Simulation summary

When an O atom (bonded to 2 Ga and 1 Zn; 3.46 Å from the defect) at an O vacancy holding two H (charge 0; as two H on metals; the missing O was bonded to 3 Ga; nearest metals Ga at 1.8 Å, Ga at 2.0 Å, Ga at 2.4 Å, Ga at 2.8 Å and Zn at 3.2 Å) in amorphous In-Ga-Zn oxide (In:Ga:Zn = 1:4:1) is calculated with r2SCAN (remark: not checked against measurements; a learned potential made the glass; with the core hole its sign may differ), the O 1s BE shift (initial state only) vs. mean O BE of the defect-free film is -0.40 eV and the ΔE$_{B}$(O 1s, initial state) with respect to the same site in the defect-free cell is 0.00 eV.
When an O atom (bonded to 1 In, 1 Ga and 2 Zn; 3.96 Å from the defect) at an O vacancy holding one H (charge +1; as H on metal; the missing O was bonded to 1 In, 1 Ga and 2 Zn; nearest metals Zn at 2.1 Å, Ga at 2.1 Å, In at 2.1 Å, Zn at 2.3 Å and Zn at 3.3 Å) in InGaZnO$_{4}$ in the amorphous phase is calculated with r2SCAN (remark: not checked against measurements; a learned potential made the glass; without the cell's charged background, about 0.2 eV higher per unit of positive charge; with the core hole its sign may differ), the O 1s BE shift (initial state only) vs. mean O BE of the defect-free film is -0.27 eV and the ΔE$_{B}$(O 1s, initial state) with respect to the same site in the defect-free cell is 0.00 eV.
When an O atom (bonded to 4 Ga; 3.54 Å from the defect) at interstitial H (charge +1; as a hydroxyl; nearest metals Ga at 2.4 Å, Ga at 2.6 Å, Ga at 2.6 Å, Ga at 3.1 Å and Ga at 3.4 Å) in Ga$_{2}$O$_{3}$ in the amorphous phase is calculated with r2SCAN (remark: not checked against measurements; a learned potential made the glass; includes a lasting rearrangement of the glass; without the cell's charged background, about 0.2 eV higher per unit of positive charge; with the core hole its sign may differ), the O 1s BE shift (initial state only) vs. mean O BE of the defect-free film is 0.93 eV and the ΔE$_{B}$(O 1s, initial state) with respect to the same site in the defect-free cell is 0.12 eV.
When an O atom (bonded to 2 In, 1 Ga and 1 Zn; 3.31 Å from the defect) at an O vacancy (charge 0; the missing O was bonded to 1 In and 2 Ga; nearest metals Ga at 1.6 Å, Ga at 1.6 Å, In at 2.7 Å, Ga at 3.2 Å and Zn at 3.3 Å) in amorphous InGaZnO_x (In/Ga/Zn molar ratio 2/1/2) is calculated with r2SCAN (remark: not checked against measurements; a learned potential made the glass; with the core hole its sign may differ), the O 1s BE shift (initial state only) vs. mean O BE of the defect-free film is 0.23 eV and the ΔE$_{B}$(O 1s, initial state) with respect to the same site in the defect-free cell is -0.17 eV.